Simulation summary

Calculations on rhombohedral In$_{2}$Sb$_{2}$S$_{3}$Te$_{3}$ (R$\bar{3}$m, rhombohedral) (on the lattice of Bi2Sb2S3Te3) with rVV10 (remark: without LO-TO splitting) yield a top zone-centre optical mode of 204 cm^-1.

With rigid-ion Morse (force field), we obtain for cubic Zr$_{3}$SnO$_{8}$ (P$\bar{4}$3m, cubic) (remark: without LO-TO splitting) a top zone-centre optical mode of 895 cm^-1.

Calculations on rhombohedral Ta$_{5}$W$_{2}$ (R$\bar{3}$m, rhombohedral) with PET-OMAD-S (machine-learned potential) (remark: without LO-TO splitting) yield a top zone-centre optical mode of 179 cm^-1.

Calculations on MoMn2Al (Fm-3m) (-4.5% biaxial strain in the (001) plane) with vdW-DF2 (remark: without LO-TO splitting) yield a top zone-centre optical mode of 357 cm^-1.

With PBEsol, we obtain for hexagonal LuTaN$_{2}$ (P6$_{3}$/mmc, hexagonal) (remark: without LO-TO splitting) a top zone-centre optical mode of 667 cm^-1.

With PBEsol, we obtain for rhombohedral MnMgC$_{2}$O$_{6}$ (R$\bar{3}$, rhombohedral) (remark: without LO-TO splitting) a top zone-centre optical mode of 1422 cm^-1.

Calculations on Ta3WCN3 (Pm) with PET-OMAD-S (machine-learned potential) (remark: without LO-TO splitting) yield a top zone-centre optical mode of 691 cm^-1.

Calculations on chalcopyrite CuGaTe$_{2}$ (I$\bar{4}$2d, tetragonal) (+3% uniaxial strain along [110]) with MACE-MPA-0+D3(BJ) (machine-learned potential) (remark: without LO-TO splitting) yield a top zone-centre optical mode of 200 cm^-1.

Calculations on RbNaCdTe2 (I-4m2) with PET-MAD-S 1.6+D3(BJ) (machine-learned potential) (remark: without LO-TO splitting) yield a top zone-centre optical mode of 217 cm^-1.

With MACE-MPA-0 (machine-learned potential), we obtain for hcp Cd (-1.5% uniaxial strain along [11-20]) (remark: without LO-TO splitting) a top zone-centre optical mode of 84 cm^-1.

Calculations on orthorhombic Al$_{3}$SbTe$_{2}$ (Immm, orthorhombic) with r²SCAN (remark: without LO-TO splitting) yield a top zone-centre optical mode of 220 cm^-1.

With r²SCAN, we obtain for orthorhombic NbRuIrCo (Pmmm, orthorhombic) (remark: without LO-TO splitting) a top zone-centre optical mode of 207 cm^-1.

With Stillinger-Weber (force field), we obtain for HgZn2S2Te (P3m1) (remark: without LO-TO splitting) a top zone-centre optical mode of 416 cm^-1.

With HSE06, we obtain for La5Ag (P4/mmm) (+3% biaxial strain in the (110) plane) (remark: without LO-TO splitting) a top zone-centre optical mode of 96 cm^-1.

Calculations on tetragonal LaRhP (I4$_{1}$md, tetragonal) (-0.8% uniaxial strain along [110]) with HSE06 (remark: without LO-TO splitting) yield a top zone-centre optical mode of 324 cm^-1.

Calculations on AuZn4 (I4/mmm) with PBEsol (remark: without LO-TO splitting) yield a top zone-centre optical mode of 192 cm^-1.

Calculations on tetragonal ScGeS (P4/nmm, tetragonal) with HSE06 (remark: without LO-TO splitting) yield a top zone-centre optical mode of 294 cm^-1.

With PBEsol, we obtain for tetragonal VGeAs (I4mm, tetragonal) (on the lattice of NbGeAs) (remark: without LO-TO splitting) a top zone-centre optical mode of 214 cm^-1.

Calculations on Ba3STe2 (P-3m1) with PBEsol (remark: without LO-TO splitting) yield a top zone-centre optical mode of 183 cm^-1.

With PBEsol, we obtain for cubic Ba$_{2}$MgSeO$_{6}$ (Fm$\bar{3}$m, cubic) (remark: without LO-TO splitting) a top zone-centre optical mode of 664 cm^-1.

Calculations on A15 Mo$_{3}$Ga with PBEsol (remark: without LO-TO splitting) yield a top zone-centre optical mode of 295 cm^-1.

Calculations on tetragonal Zr$_{4}$GaSi (I422, tetragonal) with MACE-MPA-0 (machine-learned potential) (remark: without LO-TO splitting) yield a top zone-centre optical mode of 226 cm^-1.

Calculations on cubic Li$_{6}$Ag$_{2}$B (Fm$\bar{3}$m, cubic) with PBEsol (remark: without LO-TO splitting) yield a top zone-centre optical mode of 582 cm^-1.

Calculations on orthorhombic CaSn$_{3}$Se$_{4}$ (Cmmm, orthorhombic) with r²SCAN (remark: without LO-TO splitting) yield a top zone-centre optical mode of 190 cm^-1.